DFT results

[transition-state theory on ωB97M-V//r2SCAN+rVV10] amorphous Si3N4 surface with 4.3 NH2 nm⁻² and 4.3 NH nm⁻², reaction [C5HF6O2]* + Mo(CO)6 → [C5HF6O2]Mo(CO)5* + CO at a full inhibitor layer of hexafluoroacetylacetone (enol) (bound by Hhfac + NH2* → C5HO2F6* + NH3; 1.7 per nm²), less one molecule per cell,, 1.16 nm² slab cell, gas phase at 10 Pa (remark: not checked against measurements; its edge-sharing tetrahedra may be unusually reactive; one patch of a glass that a learned potential made; the slab has a lower form; with estimated vibrations): log10 of the site-normalised net rate (s⁻¹) at 150 °C, parallel reactions not considered = -8.4, log10 of the site-normalised net rate (s⁻¹) at 250 °C, parallel reactions not considered = -6.7, log10 of the site-normalised net rate (s⁻¹) at 350 °C, parallel reactions not considered = -5.6
[transition-state theory on rev-vdW-DF2//r2SCAN+rVV10] pristine W(110), reaction [C11H19O2]* + HfCp(NMe2)3 → NMe2* + [C11H19O2]Hf(C5H5)(NMe2)2* (HfCp(NMe2)3 = (cyclopentadienyl)tris(dimethylamido)hafnium) at a full inhibitor layer of 2,2,6,6-tetramethyl-3,5-heptanedione (enol) (bound by Hthd → C11H19O2* + ½ H2; 1.3 per nm²), 1.48 nm² slab cell, gas phase at 10 Pa (remark: not checked against measurements; from a constrained structure, not a true saddle; the final products' energy is unknown; with estimated vibrations): log10 of the site-normalised net rate (s⁻¹) at 150 °C, parallel reactions not considered = -72.7, log10 of the site-normalised net rate (s⁻¹) at 250 °C, parallel reactions not considered = -60.2, log10 of the site-normalised net rate (s⁻¹) at 350 °C, parallel reactions not considered = -51.7
[transition-state theory on rev-vdW-DF2//r2SCAN+rVV10] amorphous SiO2 surface with an OH density of 4.1 nm⁻², reaction O-H* + MoO2Cl2 → O-MoO2Cl* + HCl at a full inhibitor layer of trimethoxy(phenyl)silane (bound by SiPh(OMe)3 + H* → SiC8H11O2* + CH4O; 2.1 per nm²), less one molecule per cell,, 1.45 nm² slab cell, gas phase at 10 Pa (remark: not checked against measurements; one patch of a glass that a learned potential made; the reference layer relaxed to a lower form; the slab has a lower form; with estimated vibrations): log10 of the site-normalised net rate (s⁻¹) at 250 °C, parallel reactions not considered = -0.4, log10 of the site-normalised net rate (s⁻¹) at 400 °C, parallel reactions not considered = -0.5, log10 of the site-normalised net rate (s⁻¹) at 550 °C, parallel reactions not considered = -0.5
[transition-state theory on optB88-vdW//r2SCAN+rVV10] bare Ru(0001), reaction Ru(EtCp)2 → C14H17Ru* + H* (by C-H scission; Ru(EtCp)2 = bis(ethylcyclopentadienyl)ruthenium) at a full inhibitor layer of methoxytrimethylsilane (bound by SiMe3(OMe) → SiC4H11O* + ½ H2; 2.5 per nm²), less one molecule per cell,, 1.57 nm² cell, gas at 10 Pa (remark: not checked against measurements; a higher saddle may lie on the way; assumes that the H is carried off; with estimated vibrations): log10 of the site-normalised net rate (s⁻¹) at 150 °C, parallel reactions not considered = 1.2, log10 of the site-normalised net rate (s⁻¹) at 250 °C, parallel reactions not considered = 0.7, log10 of the site-normalised net rate (s⁻¹) at 350 °C, parallel reactions not considered = 0.4
[transition-state theory on optB88-vdW//r2SCAN+rVV10] amorphous HfO2 with 6.7 OH per nm², reaction O-H* + HfI4 → O-HfI3* + HI at a full inhibitor layer of ethanol (bound by EtOH + OH* → C2H5O* + H2O; 5.9 per nm²), 1.19 nm² cell, gas at 10 Pa (remark: not checked against measurements; a lower path may exist; an unconfirmed saddle; one patch of a glass that a learned potential made; the separated products may be too high; with estimated vibrations): log10 of the site-normalised net rate (s⁻¹) at 150 °C, parallel reactions not considered = -4.3, log10 of the site-normalised net rate (s⁻¹) at 250 °C, parallel reactions not considered = -3.9, log10 of the site-normalised net rate (s⁻¹) at 350 °C, parallel reactions not considered = -3.6
[transition-state theory on rev-vdW-DF2//r2SCAN+rVV10] amorphous Al2O3 surface with an OH density of 7.2 nm⁻², reaction O-[C4H12NSi]* + Hf(NMe2)4 → O-Hf(NMe2)3* + [C4H12NSi]NMe2 (Hf(NMe2)4 = tetrakis(dimethylamido)hafnium) at a full inhibitor layer of bis(dimethylamino)dimethylsilane (bound by SiMe2(NMe2)2 + H* → SiC4H12N* + C2H7N; 1.8 per nm²), less one molecule per cell,, 1.11 nm² slab cell, gas phase at 10 Pa (remark: not checked against measurements; crowded by its periodic images; from a constrained structure, not a true saddle; one patch of a glass that a learned potential made; the slab has a lower form; with estimated vibrations): log10 of the site-normalised net rate (s⁻¹) at 150 °C, parallel reactions not considered = -11.3, log10 of the site-normalised net rate (s⁻¹) at 250 °C, parallel reactions not considered = -10.2, log10 of the site-normalised net rate (s⁻¹) at 350 °C, parallel reactions not considered = -9.4
[transition-state theory on optB88-vdW//r2SCAN+rVV10] Cu2O(100) slab with 5.6 bridge-bonded OH per nm² (native Cu oxide model), reaction RuCpEt(CO)2 → C9H9O2Ru* + H* (by C-H scission; RuCpEt(CO)2 = dicarbonyl(cyclopentadienyl)(ethyl)ruthenium), 1.43 nm² slab cell, gas phase at 10 Pa (remark: r2SCAN+rVV10 missed its lab check on sticking probabilities; a by-product's leaving isn't counted; the product can fall back, so it assumes a further step that takes 1 s; with estimated vibrations): log10 of the site-normalised net rate (s⁻¹) at 150 °C, parallel reactions not considered = -7.3, log10 of the site-normalised net rate (s⁻¹) at 250 °C, parallel reactions not considered = -7.1, log10 of the site-normalised net rate (s⁻¹) at 350 °C, parallel reactions not considered = -8.1, log10 of the site-normalised net rate (s⁻¹) at 450 °C, parallel reactions not considered = -8.9
[transition-state theory on optB88-vdW//r2SCAN+rVV10] pristine Cu(111), reaction Ru(EtCp)2 → C14H17Ru* + H* (by C-H scission; Ru(EtCp)2 = bis(ethylcyclopentadienyl)ruthenium) at a full inhibitor layer of 1-hexyne (bound by BuCCH → C6H9* + ½ H2; 6.1 per nm²), less one molecule per cell,, 1.48 nm² slab cell, gas phase at 10 Pa (remark: not checked against measurements; assumes that the H is carried off; the inhibitors move aside, over an unknown barrier; with estimated vibrations): log10 of the site-normalised net rate (s⁻¹) at 150 °C, parallel reactions not considered = -19.9, log10 of the site-normalised net rate (s⁻¹) at 250 °C, parallel reactions not considered = -16.2, log10 of the site-normalised net rate (s⁻¹) at 350 °C, parallel reactions not considered = -13.7